Simulation summary

Ba5LaPd4 (C2/m) by r2SCAN meta-GGA -> resistivity × MFP, worst axis 39.7 ×10⁻¹⁶ Ω m²
C12H23PSe (P-1) by r2SCAN+rVV10 -> E(VB) − E(VB−1) 0.00 eV
rhombohedral Sc₂Pt₆B (R3̄m) by r2SCAN meta-GGA -> electric field gradient Vzz at Sc 0.60 ×10²¹ V/m², Sc quadrupolar asymmetry parameter ηQ 0.00, magnitude of CQ(Sc) 3.18 MHz, Sc NQR frequency ν_NQR (highest line) 0.682 MHz, electric field gradient Vzz at B -0.27 ×10²¹ V/m², B quadrupolar asymmetry parameter ηQ 0.00
orthorhombic RaFe₂OS₂ (Pmmn) by r2SCAN shifted to the HSE06 gap -> direct absorption edge (α = 1 μm⁻¹) 3.09 eV, computed blueshift of the absorption onset from the bandgap 0.12 eV, direct absorption edge (α = 10 μm⁻¹) 3.30 eV, absorption coefficient at 589 nm from direct transitions 0.00 per μm, maximum theoretical PV efficiency for a 0.5-micrometer-thick absorber (direct absorption only) 3.5 %